Computed values

monoclinic HfO2 (P21/c), Lu on Hf's site, net spin 1 μB at charge 0 and 0 μB at charge -1 by HISS (remark: the same atoms are lower as another defect; such values missed their lab check) => vertical emission energy if radiative (electron capture at charge 0) 4.12 eV